With rev-vdW-DF2, we obtain for the reaction Ir(cyclo[C(CHCH3)CHCHCHCH])(cod)* → Ir(cod)* + cyclo[C(CHCH3)CHCHCHCH]* on Al/Ir-terminated IrAl(110) (cod: 1,5-cyclooctadiene) (remark: this method missed its lab check) an activation energy from the adsorbed reactant of 0.13 eV.
With HISS, we obtain for a substitutional manganese impurity at the silicon site (MnSi) in zincblende Si0.5Ge0.5 (F-43m, #216) (an ordered alloy, net spin 2 μB at charge +1 and 3 μB at charge 0) (remark: may be a broken-symmetry spin state; such values missed their lab check) a vertical optical emission energy, conduction band to defect, charge +1 before capture of 1.04 eV, an E_abs for electron photoemission to the conduction band from q = 0 (vertical) of 1.27 eV, a vertical photoluminescence energy for hole capture at charge 0 of 0.08 eV and a vertical valence-band-to-defect transition energy, initial charge +1 of 0.31 eV.
With ωB97M-V//ωB97X-D3(BJ), we obtain for the gas-phase dissociation (COF)2⁻ → OCFCO + F⁻ (parent molecule: oxalyl fluoride) (remark: not checked against measurements) a dissociation energy at 0 K of 3.13 eV.
Calculations on bis(ethylcyclopentadienyl)ruthenium adsorbed on a full inhibitor layer of dichlorodimethylsilane (bound by SiMe2Cl2 → SiC2H6Cl* + Cl*; 1.7 per nm²) on bare TiN(100) (1.78 nm² cell) with r2SCAN+rVV10 (remark: not checked against measurements) yield a ΔE_ads for the molecularly adsorbed state (negative = stable) of -1.02 eV.
Calculations on Gd,Ta-codoped polar orthorhombic Hf0.5Zr0.5O2 (Pca2₁) with 6.25% Gd and 6.25% Ta on the cation sites (stress-free, one quasi-random Hf14Zr14Gd2Ta2O64 cell) with DFT (PBEsol) (remark: not checked against measurements) yield an a lattice parameter of 5.252 Å, a lattice constant b of 5.051 Å and a c-axis lattice constant of 5.071 Å.
With transition-state theory with Eckart tunneling on PW6B95-D3(BJ)//ωB97X-D3(BJ), we obtain for the gas-phase protolysis TaCl5 + H2O2 → Ta(OOH)Cl4 + HCl (remark: the same calculation in ωB97M-V missed its lab check on rates) a common logarithm of the high-pressure limiting rate coefficient in cm³ molecule⁻¹ s⁻¹ at 100 °C of -16.6, a common logarithm of the high-pressure limiting rate coefficient in cm³ molecule⁻¹ s⁻¹ at 200 °C of -16.1, a common logarithm of the high-pressure limiting rate coefficient in cm³ molecule⁻¹ s⁻¹ at 300 °C of -15.6 and a common logarithm of the high-pressure limiting rate coefficient in cm³ molecule⁻¹ s⁻¹ at 400 °C of -15.3.
With binary-encounter-Bethe (BEB) theory on Hartree-Fock orbitals with an ωB97M-V threshold, we obtain for gaseous HfF2(NH3) (name: amminedifluorohafnium) (remark: not checked against measurements; Hartree-Fock's electronic state may differ from DFT's; the spin-orbit correction may lower a closed shell slightly too much) a total ionization cross section at an incident electron energy of 8 eV of 0.890 Å², a total ionization cross section at an incident electron energy of 10 eV of 1.89 Å², a total ionization cross section at an incident electron energy of 12 eV of 2.66 Å², a total ionization cross section at an incident electron energy of 15 eV of 3.46 Å², a total ionization cross section at an incident electron energy of 20 eV of 4.83 Å² and a total ionization cross section at an incident electron energy of 30 eV of 7.21 Å².
With LDA + Landauer transport, we obtain for Co at the Σ7 (21-30) symmetric tilt boundary about [0001] in hcp Ru (substituting for Ru, 3.28 solute atoms per nm²) (remark: the same calculation in r2SCAN missed its lab check on pure metals' clean boundaries; what a magnetic solute adds depends strongly on the functional; the functionals differ on the solute's moment; may not be converged) an impurity-induced excess boundary resistance (resistance × area) of 0.016 fΩ m², a resistance-area product of 0.589 fΩ m², a mean electron reflectivity of 46.3 % and a Landauer conductance per unit area of 0.7858 ×10¹⁵ S/m².
With DFT (PBEsol), we obtain for tetragonal P42/nmc ZrO2 with Mg substituting 3.12% of the cation sites and charge-compensating vacancies on 1.56% of the O sites (clamped to the polar phase's (111) plane at 0% biaxial strain, in its own lowest orientation, one quasi-random Zr31MgO63 cell) (remark: not checked against measurements) a shortest cell edge in the pseudocubic setting of 5.071 Å, an intermediate pseudocubic lattice parameter of 5.072 Å and a long-axis lattice parameter of the pseudocubic cell of 5.174 Å.
With HSE06 on r2SCAN+rVV10 geometries, we obtain for wurtzite-type ZnO with magnesium on 50% of the cation sites, filling adjoining basal planes sequentially (stress-free, Zn24Mg24O48 cell, uniform polarization reversal through the layered hexagonal structure) a calculated E_gap (at the transition state) of 3.59 eV.
With one-shot HSE06 on r2SCAN+rVV10 orbitals and geometries, we obtain for a free-standing (001) film of 6 cation layers cut from polar orthorhombic (Pca21) ZrO2 (polar axis c, with 1 H2O taken up on each face per 27 Å² cell, faces named by its polarization as cut) (remark: the same calculation in r2SCAN+rVV10 missed its lab check; the film left that phase as it relaxed, and what it became depends on the search; rough, as the bare film leaves this phase) an average adsorption energy E_ads per H2O molecule, referenced to the clean slab (negative if favourable) of -1.704 eV.
Calculations on a surface Hf atom (bonded to 7 O; 1.8 Å below the adsorbate-free surface's top heavy atom) beside intact adsorbed Hf(OMe)4 on hydroxylated (-111) surface of monoclinic HfO2 with 2.3 terminal and 2.3 bridging OH groups per nm² (coverage 0.76 per nm²) with HSE06 ΔSCF on r2SCAN+rVV10 geometries (remark: its lab check passed, but had no case like this; a bond of the surface opens; less sure for a transition metal in a compound) yield a XPS chemical shift of Hf 4f7/2 from the substrate component of 0.03 eV.
Calculations on a Pca2_1 Hf0.5Zr0.5O2 (011) slab in vacuum (8 cation layers) (polar axis c, Hf and Zr in alternate planes, 1×2 cell, with 1 × (OH⁻ added on the positive face and H⁺ added on the negative face) per 75 Å² cell) with LDA on r2SCAN+rVV10 geometries (remark: not checked against measurements; sensitive to the arrangement of H) yield a vacuum-level shift on going from the negatively to the positively polarised face of -0.61 eV.
Calculations on a substitutional copper impurity at the silicon site (CuSi) in α-quartz silicon dioxide (charge 0, spin 3/2, about C2 symmetry) with r2SCAN on HSE06 geometries yield a total copper spin population of 1.15 electrons, a total oxygen spin population of 1.83 electrons and a total silicon spin population of 0.02 electrons.
Calculations on the reaction Ga(CH3)3* → Ga(CH3)3(g) at the added Ga atom (originally bonded to 6 F) on GaF3(01-12) slab with one more GaF3 unit (2.01 nm² cell) with rev-vdW-DF2//r2SCAN+rVV10 (remark: not checked against measurements; a state may be metastable) yield a ΔE_des of the etch product of 1.86 eV.
With r2SCAN + transition-state theory with r2SCAN vibrations, we obtain for an aluminum vacancy defect (VAl) in Cu2Al3 (P-3m1, #164) (remark: this method missed its lab check on diffusion in compounds; its lowest form is Cu vacancy plus Cu on Al's site) a log₁₀(Dd / cm² s⁻¹) of the defect itself at 300 °C, perpendicular to the c axis of -10.2.
Calculations on a cyclo[CH2CH2CHCHCH] adsorbate on IrSi(011) with Si termination (axes b < a < c) with r2SCAN+rVV10//rev-vdW-DF2 (remark: the same calculation in rev-vdW-DF2 missed its lab check) yield an E_f (vs. CH4(g), H2(g)) of 4.00 eV.
Calculations on the BF adsorbate on Rh(211) with rev-vdW-DF2 yield a q_ads (Bader) of 0.06 e, a ΔΦ upon adsorption (1 adsorbate per 1.07 nm²) of 0.18 eV and a harmonic ν_max of the adsorbate of 1135 1/cm.
Calculations on the second intermediate in the aqueous oxidation of the Si-Ge bond of Si(GeH3)2(OH)-GeH3 (a cluster model of SiGe) by H2O2 (3 further explicit waters, etchant at 1 mol/L, multistep oxidation; at this point: adduct) with ωB97M-V/SMD//B3LYP-D4 yield a Wiberg bond order between the central Si and the leaving Ge of 0.77, a charge of the central Si in Knizia's intrinsic atomic orbital scheme of 0.75 e and an IAO charge on the leaving Ge of 0.08 e.
With harmonic transition-state theory on optB88-vdW//rev-vdW-DF2, we obtain for the reaction Ni(tmeda)* → Ni* + tmeda* on Si-terminated NiSi2(111) (tmeda: tetramethylethylenediamine) (remark: the same calculation in rev-vdW-DF2 missed its lab check on barriers) a 200 °C forward rate constant, log10(k/s⁻¹) of 8.0, a 300 °C forward rate constant, log10(k/s⁻¹) of 8.9, a 400 °C forward rate constant, log10(k/s⁻¹) of 9.5 and a log₁₀(k_−1/s⁻¹), reverse step, per site with θ = 1 for each reacting adsorbate, T = 300 °C of 10.2.
Calculations on the gas-phase reaction Ru(PhEt)(C4H6) → Ru(PhEt) + butadiene (C4H6: butadiene, PhEt: ethylbenzene) with PBE0-D3(BJ) (remark: not checked against measurements) yield a bond strength as the dissociation enthalpy at T = 298 K of 347.7 kJ/mol and a ΔrS(298 K, 1 bar) of 216 J/(mol K).
With r2SCAN meta-GGA, we obtain for Ni on Al's site in CuAl (C2/m) (the 4i Al site whose nearest neighbor is Cu at 2.43 Å, cell with β = 125°) a relaxation volume in a 240-site supercell of -4.6 Å³, a separation between the defect atom and its nearest Cu neighbour of 2.45 Å, an off-centre displacement of the Ni defect atom from its site of 0.13 Å and a Bader charge of the Ni defect atom of -0.61 e.
With rev-vdW-DF2 on r2SCAN+rVV10 geometries, we obtain for a single Li adatom on freestanding monolayer graphene with a divacancy edged by 4 alternating N and O dopants (remark: the same calculation in r2SCAN+rVV10 missed its lab check) a depth of the deepest binding site below the free-atom energy (positive if bound) of 3.96 eV and a lowest-energy-site energy with respect to an adatom on the pristine monolayer of -2.65 eV.
With HSE06 ΔSCF on r2SCAN geometries, we obtain for a Zn atom (neighbours O at 1.94, 1.97, 2.15 and 2.43 Å; H at 1.66 Å; nearest metal Zn at 2.97 Å; 1.66 Å from the defect) at an O vacancy holding one H (charge -1; as H on metal; the missing O was bonded to 1 In, 1 Ga and 1 Zn; nearest metals In at 2.0 Å, Zn at 2.1 Å, Ga at 2.6 Å, Ga at 3.2 Å and Zn at 3.5 Å) in amorphous In-Ga-Zn oxide (In:Ga:Zn = 1:2:1) (remark: not checked against measurements; a learned potential made the glass; metals trap two of the electrons, and in HSE06 such forms are almost never as stable as charge +1; includes a lasting rearrangement of the glass; without the cell's charged background, about 0.2 eV higher per unit of positive charge) a zinc 2p core-level binding energy minus its mean value in the film without defects of 0.23 eV.
Calculations on anatase TiO2 co-doped with 1 Be substituting for Ti and 2 interstitial H per 8 formula units (lowest arrangement found, stress-free, space group P1) with r2SCAN+rVV10 (remark: not checked against measurements) yield a mean distance between titanium and its coordinating neighbours of 1.936 Å, an ECoN(Ti) of 5.6, a mean distance between beryllium and its coordinating neighbours of 1.658 Å, an ECoN(Be) of 3.7, a mean distance between hydrogen and its coordinating neighbours of 0.980 Å and an ECoN(H) of 1.
With r2SCAN-D4//ωB97X-D3(BJ), we obtain for the gas-phase dissociation SnMe(OH) → SnMe + OH (remark: not checked against measurements) an energy required to break the bond at T = 0 K of 3.88 eV.
Calculations on Al/V co-substituted anatase TiO2 with 1 Al and 1 V on the Ti sublattice per 16 f.u. (lowest arrangement found, stress-free) with DFT (PBEsol) (remark: the same calculation in r2SCAN+rVV10 missed its lab check; these methods wrongly put other TiO2 phases below rutile) yield an energy with the rutile phase taken as zero of -36.5 meV per formula unit.
Calculations on surface-bound CH2OH on aluminum-terminated θ-CuAl2(001) with optB88-vdW//rev-vdW-DF2 (remark: the same calculation in rev-vdW-DF2 missed its lab check) yield a formation energy relative to CH4(g), H2O(g) and H2(g) of 0.68 eV.
With r2SCAN+rVV10 with HSE06 band edges, we obtain for a substitutional phosphorus impurity (PTe) in t-tellurium (in the growth that favours it most, with chemical potentials relative to the elements of 0 eV for P and 0 eV for Te) (remark: an unsure finite-size correction; not checked against measurements) a charge-state -1 formation energy (EF at the VB maximum) of 1.09 eV and an energy of defect formation with the Fermi level at the gap centre of 0.79 eV.
With harmonic transition-state theory on r2SCAN+rVV10//rev-vdW-DF2, we obtain for the conversion of adsorbed CH3CO and adsorbed oxygen into adsorbed CH2CO and adsorbed OH on Mo(110) (remark: the same calculation in rev-vdW-DF2 missed its lab check on barriers) a log10 of the forward reaction rate per site in s⁻¹ at unit coverages and 200 °C of -1.9, a log10 of the forward reaction rate per site in s⁻¹ at unit coverages and 300 °C of 0.5, a log10 of the forward reaction rate per site in s⁻¹ at unit coverages and 400 °C of 2.3 and a log₁₀(k_−1/s⁻¹), reverse step, per site with θ = 1 for each reacting adsorbate, T = 300 °C of 8.8.
With r2SCAN on HSE06 geometries, we obtain for a vacancy of Si next to interstitial F in diamond cubic Si (Fd-3m) (charge -1, spin 1, about C3v symmetry, nucleus: Si with 4 Si at 2.36 to 2.37 Å, 2.36 Å from the atom with the most spin, mean of 6 alike) a Voronoi spin population of the atom of 0.036 electrons.
With ωB97M-V//r2SCAN+rVV10, we obtain for gaseous AlH3 (remark: only r2SCAN+rVV10 has a lab check's verdict) an E_dim per dimer (negative = bound) of -1.58 eV.